DFT results

[CHGNet 0.3.0 (machine-learned potential)] W8Hg (space group I4/mmm), +2.4% uniaxial strain along [001]: strain energy per atom = 3.084 meV/atom, uniaxial stress (tension positive) = 2.377 GPa
[PET-OMat-S (machine-learned potential)] half-Heusler HfPdSn (space group No. 216), -1.2% isotropic strain within the (111) plane: strain energy per atom = 4.218 meV/atom, average in-plane stress (tensile positive) = -2.711 GPa
[SCAN] GaAl5PAs5 (space group No. 156), +2.4% isotropic strain within the (0001) plane: strain energy per atom = 13.65 meV/atom, average in-plane stress (tensile positive) = 4.048 GPa
[PET-OMAD-S (machine-learned potential)] GaAl4N5 (space group No. 44), +1% [100] uniaxial strain, lateral dimensions fixed: strain energy per atom = 1.173 meV/atom, uniaxial stress (tension positive) = 3.566 GPa
[GGA-PBEsol] AlP (space group No. 136), [001] axis strained uniaxially by -3%: strain energy per atom = 7.727 meV/atom, uniaxial stress (tension positive) = -3.833 GPa
[GGA-PBEsol] altaite (PbTe), [110] axis strained uniaxially by +1.5%: strain energy per atom = 1.119 meV/atom, uniaxial stress (tension positive) = 0.719 GPa
[r²SCAN] CdZn4S5 (space group No. 160), +3.6% [0001]/[11-20] shear strain: strain energy per atom = 2.042 meV/atom, τ_shear = 0.879 GPa
[r2SCAN+D3(BJ)-ATM] HfThCl8 (space group No. 119), +1.5% isotropic strain within the (110) plane: strain energy per atom = 1.983 meV/atom, average in-plane stress (tensile positive) = 0.831 GPa
[PET-OMat-S+D3(BJ) (machine-learned potential)] rock-salt CaO, -2% isotropic strain within the (110) plane: strain energy per atom = 8.310 meV/atom, average in-plane stress (tensile positive) = -4.939 GPa
[PET-OMat-S (machine-learned potential)] alpha-ZnP2 (space group No. 96), [001] axis strained uniaxially by -2.25%: strain energy per atom = 3.017 meV/atom, uniaxial stress (tension positive) = -2.120 GPa
[r²SCAN] ZnO (space group F-43m), +2.4% uniaxial strain along [001]: strain energy per atom = 1.267 meV/atom, uniaxial stress (tension positive) = 1.506 GPa
[HSE06] CdCuOS (space group P4/nmm), -1.5% biaxial strain in the (100) plane (remark: doubtful): strain energy per atom = 1.660 meV/atom
[r²SCAN] rutile GeO2, [110] axis strained uniaxially by -2%: strain energy per atom = 5.622 meV/atom, uniaxial stress (tension positive) = -9.913 GPa
[r²SCAN] C (space group Fd-3m), -1.2% uniaxial strain along [111]: strain energy per atom = 3.195 meV/atom, uniaxial stress (tension positive) = -15.30 GPa
[BEEF-vdW] InVO4-V, +1.5% isotropic strain within the (001) plane: strain energy per atom = 3.268 meV/atom, average in-plane stress (tensile positive) = 3.233 GPa
[r2SCAN+rVV10] Zn6SeSTe4 (space group I222), -2.4% biaxial strain in the (010) plane: strain energy per atom = 10.28 meV/atom, average in-plane stress (tensile positive) = -3.041 GPa